Simulation summary

face-centred cubic Ir(111) / N / face-centred cubic Ir(111) stack with N at 12.1 × 10¹⁴ cm⁻², stack given from the bottom upwards, close-packed rows parallel, two leads in alignment by r²SCAN (remark: an idealized interface) → mean Bader charge of the interlayer's N atoms -0.87 e, minimum N–Ir separation 1.96 Å
ceria (ceric oxide), Mo-for-Ce substitution (MoCe) by r²SCAN (remark: this charge state isn't settled) → molybdenum Bader net charge at a total defect charge of +3 2.83 e
InGaZnO4 [P2/m], Hf on In's site next to a vacancy of O, with its cations ordered, on the In site with 6 O neighbours at a mean 2.19 Å and the O site with 3 In + 1 Zn neighbours at a mean 2.12 Å, net spin 1 μB at charge +2 and 0 μB at charge +1, in a metastable form at charge +2 by r²SCAN (remark: one charge is never the lowest (negative U); the pair isn't bound at some charges; this method missed its lab check) → (2+/+) double donor level above the valence band 1.22 eV, (2+/+) double donor level below the conduction band 0.57 eV
InCl3 adsorbed on hydroxylated bixbyite In2O3(111), with 3.4 bridging OH per nm², coverage 0.56 per nm², intact by RPBE-D3//r²SCAN+rVV10 (remark: not checked against measurements; counts from the monomer, though the vapour can be largely dimers) → adsorbate binding energy Eb (more negative = stronger binding) -1.98 eV